[r2SCAN, with faces that a learned potential relaxed and DFT didn't] Nb13KO33 (P1, triclinic): 5 nm particle formation energy from slabs optimized with a machine learning potential rather than DFT = -2.751 eV per atom
[r2SCAN, with faces that a learned potential relaxed and DFT didn't] gadolinium zirconate (Fd-3m, cubic): 5 nm particle formation energy from slabs optimized with a machine learning potential rather than DFT = -3.592 eV per atom
[r2SCAN, with faces that a learned potential relaxed and DFT didn't] Fe13Y8Ba2 (P-3m1, trigonal): 5 nm particle formation energy from slabs optimized with a machine learning potential rather than DFT = 0.244 eV per atom
[r2SCAN, with faces that a learned potential relaxed and DFT didn't] calcium disilicide (P63/mmc, hexagonal), face: (0 0 1): 5 nm particle formation energy from slabs optimized with a machine learning potential rather than DFT = -0.247 eV per atom
[r2SCAN, with faces that a learned potential relaxed and DFT didn't] Cu19Ba2Li10 (P-6m2, hexagonal): 5 nm particle formation energy from slabs optimized with a machine learning potential rather than DFT = 0.090 eV per atom
[PBEsol, with faces that a learned potential relaxed and DFT didn't] Cu4LiSb (F-43m, cubic), face: (1 0 0): 5 nm particle formation energy from slabs optimized with a machine learning potential rather than DFT = 0.019 eV per atom
[r2SCAN, with faces that a learned potential relaxed and DFT didn't] Zr2SeS (P42/n): 5 nm particle formation energy from slabs optimized with a machine learning potential rather than DFT = -1.178 eV per atom
[r2SCAN, with faces that a learned potential relaxed and DFT didn't] ZnGa2SnAs4 (I-42m): 5 nm particle formation energy from slabs optimized with a machine learning potential rather than DFT = -0.184 eV per atom